Within rev-vdW-DF2, (CH3)2NNH2 adsorbed on Mo(110) precovered with 1.1 PhMe per nm² (1.75 nm² cell) (remark: this method missed its lab check on clean surfaces; the clean surface's cell may differ in width) is found to have an adsorption energy penalty vs. the clean surface (positive = weaker binding) of 0.25 eV. Within LAK on r2SCAN geometries, an In atom (bonded to 5 O; to 6 O without the defect; 3.87 Å from the defect) at interstitial H (charge -1; as H on metal; nearest metals In at 1.8 Å, In at 2.0 Å, Ga at 2.9 Å, In at 3.1 Å and In at 3.3 Å) in amorphous InGaO_x (In/Ga = 3/1) (remark: such values missed their lab check, which had only other elements; a learned potential made the glass; usually not the lowest form at this charge) is found to have a ¹¹⁵In nuclear quadrupole coupling constant (C_Q) of -239 MHz. The Al_La–H_i pair in A-La2O3 (charge -1, Cs symmetry, local vibrational mode: the 6th highest of 7, mostly of atoms other than the defect's H and Al) was studied in DFT-r2SCAN, where its KE(O)/KE(mode) for O at 1.79 Å from defect Al (higher ratio of 2 such atoms) equals 0.29, its squared amplitude of the normalised mass-weighted eigenvector on one O atom at a distance of 1.81 Å from the defect Al equals 0.28, its mode kinetic energy fraction on O at 1.79 Å from the defect Al atom (lower value of 2 such neighbors) equals 0.26, its squared amplitude of the normalised mass-weighted eigenvector on one O atom at a distance of 1.78 Å from the defect Al equals 0.12 and its fractional contribution of the defect's aluminum atom to the kinetic energy of the mode equals 0.03. Within DFT-r2SCAN, cubic Ru (space group Fm-3m) (in hydrostatic tension) (remark: run without spin, though a magnetic state lies lower at the highest stress) is found to have a volumetric strain at 0.8% mean normal strain of 2.4 % and a volumetric strain at 2% mean normal strain of 6.1 %. Within r2SCAN with HSE06 band edges, Cd on Ge's site in zinc-blende GeSi (space group F-43m) (remark: a charge may not be stable; unreliable, as a larger cell changes the relaxation energy greatly) is found to have a dFC (electron capture, initial charge state 0) of 0.15 eV. Within DFT-HSE06, the V_O–V_Si pair in alpha-quartz SiO2 (in its lowest form at each charge) (remark: not checked against measurements) is found to have a (0/1-) CTL above the VBM of 3.69 eV. Within r2SCAN on HSE06 geometries, the Pt_Si–S_Si pair in diamond cubic Si (space group Fd-3m) (charge +1, spin 1/2, about C1 symmetry, nucleus: Si with 4 Si at 2.35 to 2.37 Å, 5.92 Å from the atom with the most spin) (remark: the isotropic part lacks core polarization) is found to have an isotropic ²⁹Si hyperfine parameter A_iso of -26.2 MHz and an axial spin-dipolar term b of the ²⁹Si A-tensor (A∥ = a_iso + 2b) of -3.89 MHz. the transition state for the gas-phase silylation reaction InF3 + SiH2Cl2 → In(SiHCl2)F2 + HF (singlet path) was studied in ωB97X-D3(BJ), where its distance between the H and F atoms of the bond being made equals 1.13 Å and its Mayer bond order of the forming H-F bond equals 0.49.